Formula & Symmetry & System & Functional & Remark & Result \\
\hline
reaction Ti(N(CH3)2)4(g) + 4 SiHCl3(g) → TiSi2(s) + 2 SiCl4(g) + 4 CH3NCH2(g) + 2 H2(g) + 4 HCl(g) & - & - & ωB97M(2) with measured sublimation enthalpies and rev-vdW-DF2's formation energy of the solid & the same calculation in ωB97M-V missed its lab check & reaction enthalpy at 298 K 7.00 eV \\
β-Si$_3$N$_4$ (0001) surface with NH$_2$ and NH densities of 6.0 and 6.0 nm⁻², respectively & - & reaction N-H* + Ti(OiPr)4 → N-Ti(OiPr)3* + iPrOH (first ligand exchange), slab model with a 1.50 nm² lateral cell & r2SCAN+rVV10 & - & H-O distance at the transition state (a bond that the reaction forms) 1.18 Å; Ti-N distance at the transition state (a bond that the reaction forms) 2.11 Å; N-H distance at the transition state (a bond that the reaction breaks) 1.34 Å; Ti-O distance at the transition state (a bond that the reaction breaks) 2.19 Å; lower bound on the transition state's imaginary frequency 1013 cm-1 \\
gaseous CF3COOH⁻ & - & doublet, anion of: trifluoroacetic acid & ωB97X-D3(BJ) & the ion is at best metastable & least positive Hirshfeld charge on one F atom -0.15 e; most positive Hirshfeld charge on one F atom -0.13 e; least positive Hirshfeld charge on one C atom -0.10 e; most positive Hirshfeld charge on one C atom 0.13 e; Hirshfeld charge on the OH group -0.17 e; Hirshfeld charge on the O atom that bears no H -0.46 e \\
a-In–Ga–Zn–O with cation ratio In:Ga:Zn = 1:3:6 & - & O atom (bonded to 1 In and 3 Zn; 2.79 Å from the defect) at an O vacancy holding one H (charge -1; as H on metal; the missing O was bonded to 2 Ga and 2 Zn; nearest metals Ga at 1.3 Å, Zn at 1.8 Å, Zn at 2.0 Å, Zn at 3.1 Å and Ga at 3.6 Å) & LAK on r2SCAN geometries & such values missed their lab check; a learned potential made the glass; metals trap two of the electrons, and in HSE06 such forms are almost never as stable as charge +1; includes a lasting rearrangement of the glass & quadrupole coupling C_Q of ¹⁷O 3.50 MHz \\
isolated neutral Ne–K diatomic system & - & lowest-energy electronic solution found & scalar-relativistic r2SCAN & - & highest occupied orbital energy (0.4 Å apart) -4.48 eV; highest occupied orbital energy (0.45 Å apart) -4.01 eV; highest occupied orbital energy (0.5 Å apart) -4.06 eV; highest occupied orbital energy (0.6 Å apart) -3.28 eV; highest occupied orbital energy (0.7 Å apart) -2.94 eV; highest occupied orbital energy (0.8 Å apart) -2.70 eV \\
bilayer of MoSSe (Se-Mo-S from the bottom) on MoSe2 with its upper layer shifted 5/12 of the cell's long diagonal from AbA AbA stacking & - & sites lettered from the bottom, anions in capitals, strained to a common lattice, AbA BcB is at 1/3 & r2SCAN+rVV10 & not checked against measurements & energy relative to AbA BcB stacking 7.87 meV per unit cell; interlayer spacing between the facing atomic planes 3.345 Å; electrostatic potential step (vacuum above minus below) -756.6 mV \\
amorphous SiO$_2$ film surface with an areal OH density of 4.1/nm² & - & reaction O-H* + HfI4 → O-HfI3* + HI at a full inhibitor layer of (dimethylamino)trimethylsilane (bound by SiMe3(NMe2) + H* → SiC3H9* + C2H7N; 2.8 per nm²), 1.45 nm² of surface per supercell & rev-vdW-DF2//r2SCAN+rVV10 & not checked against measurements; one patch of a glass that a learned potential made; the slab has a lower form & reaction energy (from the separated reactants to the adsorbed products) 1.49 eV; reaction energy (from the separated reactants to the separated products) 1.28 eV \\
AlMe2Cl adsorbed on bare NiSi(010), in the setting Pnma, whose b is the shortest axis & - & coverage 0.89 per nm², intact & RPA@PBEsol//r2SCAN+rVV10 & not checked against measurements; the thin slab distorts; counts from the monomer, though the vapour can be largely dimers; the surface is metastable, as it has a lower form; at best metastable, as a reacted form is lower in r2SCAN+rVV10 & adsorption energy (negative if bound) -1.36 eV \\
hydroxyl-covered (0001) face of alpha-Al$_2$O$_3$ bearing 15.3 bridged OH groups per square nanometre & - & surface O atom (bonded to H and 2 Al, and to Zr of the adsorbate; donating an H bond to O; 0.1 Å above the adsorbate-free surface's top heavy atom) beside intact adsorbed Zr(NMe2)4, areal coverage of 0.73 per square nanometer & r2SCAN+rVV10 & - & bond length O-H 0.98 Å; shortest bond length O-Al 1.87 Å; longest bond length O-Al 2.08 Å; bond length O-Zr (to the adsorbate) 2.49 Å; hydrogen-bond length from H to its acceptor (donated to O) 1.82 Å \\
splitting of BeS(g) into atomic beryllium and atomic sulfur & - & - & B2GP-PLYP-D3(BJ)//ωB97X-D3(BJ) & not checked against measurements & bond dissociation energy at 0 K 3.26 eV \\
GaN & P6$_3$mc & wurtzite-type, stretched along [0001] with transverse and shear stresses relaxed to zero & DFT (r2SCAN) & - & Young's modulus (at small strain) 360 GPa \\
gaseous RuCp(CO) & - & name: carbonyl(cyclopentadienyl)ruthenium & r2SCAN-D4//ωB97X-D3(BJ) & not checked against measurements & vertical ionization energy 6.69 eV; adiabatic ionization energy 6.59 eV; vertical electron affinity 1.05 eV; adiabatic electron affinity 1.34 eV; anion vertical detachment energy 1.49 eV \\